Crystal	Symmetry	Case	lab value	Functional	Remark	Result
FeF2	-	(001) film, about 10 Å thick	-	HSE12s	not the ground state	computed band gap Eg 3.98 eV
rhombohedral Mg12B23C	R32, rhombohedral	well-separated dopants	-	PET-MAD-S 1.6 (machine-learned potential)	-	energy change ΔE on forming the pair from isolated defects 0.047 eV
Rh6NiAl5	Cmmm	(010) surface, 12.6 Å film	-	HSE06 hybrid DFT	-	computed band gap Eg 0.00 eV
cubic Fr2Se	Fm-3m, cubic	(110) facet, 11.9 Å thick film	-	GAM	-	surface formation energy 0.16 J m-2
rhombohedral YInSe2	R3m, rhombohedral	(11-20) facet, 4.0 Å thick film	-	DFT (PBEsol)	-	computed band gap Eg 2.04 eV
MgLa2	Cmcm	(001) surface, 14.3 Å film	-	HSE06 hybrid DFT	-	computed band gap Eg 0.00 eV
monoclinic In2GaP2As	Cm, monoclinic	-	-	optB88-vdW	-	computed max. energy gap near EF 0.267 eV; computed gap between the highest occupied and lowest unoccupied levels 0.267 eV
hexagonal Mg4IrNiIn2	P-6m2, hexagonal	Mn substitutional on Mg (MnMg) (next to 3 In, 3 Ir, 4 Mg and 1 Ni), 1 in every 16 substituted	-	HSE06 hybrid DFT	-	average DOS within approximately ±0.4 eV of the Fermi level 0.381 states/eV per atom; spin polarization near EF -0.81 %; M_tot per cell 4.279 Bohr magnetons; largest on-site spin moment 4.396 Bohr magnetons
Rb2CaZn2S4	C2/m	In substituting for Zn, 1 in 8	-	r2SCAN+rVV10	-	M_tot per cell 1 Bohr magnetons; largest on-site spin moment 0.205 Bohr magnetons
orthorhombic In4GaAsSb4	Imm2, orthorhombic	(010) facet, 9.0 Å thick film	-	HSE06 hybrid DFT	-	valence band maximum below the vacuum level 4.88 eV
In4AsSb3	Pm	-	-	r2SCAN meta-GGA	-	unit-cell parameter a 7.487 Å; cell length b 4.549 Å; unit-cell parameter c 7.872 Å
tetragonal Fe2Al	I4_1/amd, tetragonal	(110) facet, 5.0 Å thick film	-	PBEsol+DMFT	-	maximum PM-phase persistent d-shell moment 2.458 Bohr magnetons; highest instantaneous on-site magnetic moment of the d electrons 2.696 Bohr magnetons
orthorhombic Cr5Co	Cmmm, orthorhombic	(100) facet, 4.0 Å thick film	-	PBEsol+DMFT	-	maximum PM-phase persistent d-shell moment 1.387 Bohr magnetons; highest instantaneous on-site magnetic moment of the d electrons 2.464 Bohr magnetons; QP mass enhancement 1.964
hexagonal Hf4AuSnN2	P-6m2, hexagonal	(11-20) facet, 6.5 Å thick film	-	optPBE-vdW	doubtful: it includes the strain energy of another functional's geometry	surface formation energy 1.76 J m-2
rhombohedral Mg4Pd5Bi4	R3m, rhombohedral	In substitutional on Mg (InMg) (13-fold site), 25% In substitution	-	r2SCAN meta-GGA	-	average DOS within approximately ±0.4 eV of the Fermi level 0.323 states/eV per atom
In8Te3Se3S2	-	sheet	-	HSE06 hybrid DFT	doubtful	valence band maximum below the vacuum level 6.19 eV
orthorhombic NaO	Cmce, orthorhombic	(110) facet, 6.4 Å thick film	-	N12-SX	-	valence band maximum below the vacuum level 4.11 eV
orthorhombic Mg2NiS4	Imma, orthorhombic	-	-	v2-sregTM	-	average DOS within approximately ±0.4 eV of the Fermi level 0.479 states/eV per atom
tetragonal TiTa2NbC4	P4mm, tetragonal	Zr substitutional on Ta (ZrTa) (site 1 of 2), 1 in every 8 substituted	-	DFT (PBEsol)	-	substitutional energy -0.38 eV
monoclinic Pt2Pd2Ni5	C2/m, monoclinic	(100) facet, 10.4 Å thick film	-	r2SCAN meta-GGA	-	average DOS within approximately ±0.2 eV of the Fermi level 1.034 states/eV per atom; spin polarization near EF -72.58 %; largest on-site spin moment 0.984 Bohr magnetons
monoclinic Mg2Y3Au3In	Cm, monoclinic	Pd substitutional on Au (PdAu) (next to 2 In, 4 Mg and 3 Y), 1 in every 9 substituted	-	PET-OMat-S (machine-learned potential)	-	substitutional energy -0.04 eV
stannite Cu2HgGeS4	-	Se substitutional on Ge (SeGe), 1 in every 5 substituted	undoped Cu2HgGeS4 (high-temperature orthorhombic, Pmn21): band gap = 1.6 eV	HSE06 hybrid DFT	-	computed max. energy gap near EF 1.303 eV; computed gap between the highest occupied and lowest unoccupied levels 1.303 eV
monoclinic TaSn3SSe7	Pm, monoclinic	-	-	r2SCAN+D3(BJ)	-	ΔHf -0.56 eV per atom
hexagonal Ti2AlN	P6_3/mmc, hexagonal	-	-	MGGAC	-	average DOS within approximately ±0.4 eV of the Fermi level 0.406 states/eV per atom